DFT results

- AuSbTe2 (Cmmm), Bi substituting for Te, 1 in 16: SG4 DOS near EF (about ±0.4 eV) 0.487 states/eV per atom
- La-Ga-Al compound La3Ga3Al (P-1), gadolinium-on-lanthanum substitution (Gd_La) (next to 4 Al and 7 Ga), substitution level 1/12: r2SCAN DOS near EF (about ±0.4 eV) 0.621 states/eV per atom, spin polarisation of the electronic states near the Fermi level 21.43 %, cell spin magnetic moment 11.62 Bohr magnetons, maximum local spin moment 7.395 Bohr magnetons
- Mg4Zn3 (P6/mmm), In substituting for Mg (14-fold site), 1 in 24: HSE06 DOS near EF (about ±0.4 eV) 0.275 states/eV per atom
- scandium zirconium selenide (ScZr4Se8) (R-3m): HSE06 DOS near EF (about ±0.4 eV) 0.336 states/eV per atom